According to r²SCAN+D3(BJ), a sheet of TiVSnS6 in R3 (2 layers) (remark: doubtful: the cells may differ in a second way, such as a distortion that only some of them made, so their differences needn't come from the stated change) has a cleavage energy of 0.4 J/m².
At the rVV10 level, a 2D slab of Ga₅InTeSe₅ in Cm, monoclinic (2L) shows a cleavage energy of 0.3 J/m².
According to HSE06+D3, a sheet of Sn2PtS6 in C2/m (1 layer) has a cleavage energy of 0.2 J/m².
According to r²SCAN+D3(BJ), a sheet of SnS2 in R-3m (1 layer) has a cleavage energy of 0.3 J/m².
According to r²SCAN+D4, a 2D slab of TlLiCl₄ in C2/m, monoclinic (3L) has a cleavage energy of 0.1 J/m².
According to rev-vdW-DF2, a 2D slab of MoNbS₄ in Cm, monoclinic (2L) has a cleavage energy of 0.5 J/m².
At the r²SCAN+D3(BJ) level, a 2D slab of rhombohedral Bi₂Te₃ (3L) shows a cleavage energy of 0.3 J/m².
According to rVV10, a 2D slab of orthorhombic SiAs₂ (2L) has a cleavage energy of 0.4 J/m².
According to rVV10, a 2D slab of SnCu₂Cl₆ in R-3, rhombohedral (1-layer) has a cleavage energy of 0.3 J/m².
At the HSE06+D3 level, a 2D slab of Sb₂Te₃ in P-3m1, trigonal (2L) shows a cleavage energy of 0.2 J/m².
At the rVV10 level, a 2D slab of MoV₂Se₆ in C2/m, monoclinic (2L) shows a cleavage energy of 0.5 J/m².
According to r²SCAN+rVV10, a 2D slab of CrAgP₂S₆ in P2/c, monoclinic (2L) (remark: not the ground state) has a cleavage energy of 0.3 J/m².